Computed values

Q: What does HSE06-D3(BJ)//r²SCAN+rVV10 with a ωB97M-V cluster correction give for the etch step (*O)SiF3 + HF(g) + HF(g) → *OH + HF(g) + SiF4(g) (HF breaking the last Si-O back bond, with a second HF as the proton's relay; once the site has reacted with 2 HF) on hydroxylated α-quartz SiO₂(10-10) with 7.6 vicinal silanols nm⁻² (periodic slab with a lateral area of 1.31 nm²) (remark: not checked against measurements)?
A: The co-adsorption energy of both molecules before reaction (negative if bound) is -1.09 eV, the reaction energy (from the separated reactants to the separated products) is -0.18 eV, the reaction energy (from the separated reactants to the adsorbed products, before desorption) is -0.73 eV and the desorption energy of both gaseous products is 0.56 eV.

Task: estimate the HSE06-D3(BJ)//r²SCAN+rVV10 with a CCSD(T) cluster correction result for the etch step (*N)2(*NH)Ge(NH2) + HF(g) + H2O(g) → (*N)2(*NH)GeF + H2O(g) + NH3(g) (HF replacing NH2, with H2O as the proton's relay; Ge in place of the reacting Si atom) on NH₂/NH-terminated β-Si₃N₄(0001) (6.0 NH₂/nm², 6.0 NH/nm²) (periodic slab with a lateral area of 1.50 nm²) (remark: not checked against measurements).
Answer: co-adsorption energy of both molecules before reaction (negative if bound) -1.38 eV